Calculated properties

| compound | space group | system | functional | mean radial displacement of the defect's first coordination shell (positive outward) [Å] | maximum host-atom displacement [Å] |
|---|---|---|---|---|---|
| ScNi₄Ga | Cmmm, No. 65 | neutral Ga-on-Sc antisite, 36-atom cell | r2SCAN | -0.020 | 0.150 |
| TaMo₃Ge₄Si₄ | Pm, No. 6 | neutral Si vacancy (next to 2 Ge, 2 Mo, 2 Si and 2 Ta), 24-atom cell | r2SCAN | -0.017 | 0.112 |